Simulation summary

Task: estimate the DFT (r2SCAN) result for ZnHg<sub>7</sub>SSe<sub>7</sub> (#156).
Answer: lowest optical phonon at the zone centre (negative if imaginary) 13.08 cm⁻¹

Q: What does hybrid DFT (HSE06) give for Pb4SnSe3Te2 (R3m)?
A: The lowest optical phonon at the zone centre (negative if imaginary) is -25.12 cm⁻¹.

Q: What does PET-OMat-S (machine-learned potential) give for the Ti-Ni-Ag compound Ti<sub>4</sub>NiAg (#123) (in the Ti<sub>4</sub>NiCu lattice)?
A: The lowest optical phonon at the zone centre (negative if imaginary) is 105.6 cm⁻¹.

Task: estimate the DFT (PBEsol) result for LuOF (#14).
Answer: lowest optical phonon at the zone centre (negative if imaginary) 71.10 cm⁻¹, mean electronic relative permittivity 3.367 and long-wavelength refractive index (mean over directions) 1.835

Task: estimate the PET-OMat-S (machine-learned potential) result for Cd<sub>3</sub>Hg<sub>5</sub>S<sub>6</sub>Se<sub>2</sub> (#156).
Answer: lowest optical phonon at the zone centre (negative if imaginary) 15.00 cm⁻¹

Q: What does HSE12s give for GaAl<sub>3</sub>N<sub>3</sub>As (#156)?
A: The lowest optical phonon at the zone centre (negative if imaginary) is 68.68 cm⁻¹.

Q: What does hybrid DFT (HSE06) give for CuZn<sub>2</sub>GaTe<sub>4</sub> (copper zinc gallium telluride) (#121) ((100)-plane biaxial strain: -1.6%)?
A: The lowest optical phonon at the zone centre (negative if imaginary) is 56.25 cm⁻¹.

Q: What does rVV10 give for beta-SeO<sub>2</sub> (+1.6% biaxial (001) strain at constant perpendicular cell length)?
A: The lowest optical phonon at the zone centre (negative if imaginary) is 20.04 cm⁻¹.

Q: What does DFT (r2SCAN) give for Ag<sub>2</sub>SnSe<sub>2</sub>Te (#36)?
A: The lowest optical phonon at the zone centre (negative if imaginary) is 20.94 cm⁻¹.

Q: What does DFT (PBEsol) give for Ga5Al3P8 (P3m1)?
A: The lowest optical phonon at the zone centre (negative if imaginary) is 37.88 cm⁻¹, the mean electronic relative permittivity is 9.656, the mean lattice thermal conductivity at 300 K is 47.86 W/(m K), the lattice thermal conductivity across the c axis at 300 K is 55.60 W/(m K), the lattice thermal conductivity along the c axis at 300 K is 32.38 W/(m K) and the mean lattice thermal conductivity at 300 K with a single isotope of each element is 49.48 W/(m K).

Task: estimate the DFT (PBEsol) result for LiCaZrAu (F-43m).
Answer: lowest optical phonon at the zone centre (negative if imaginary) 82.88 cm⁻¹

Q: What does hybrid DFT (HSE06) give for the Sc-Ru-Co compound Sc<sub>2</sub>RuCo (#123)?
A: The lowest optical phonon at the zone centre (negative if imaginary) is 159.6 cm⁻¹.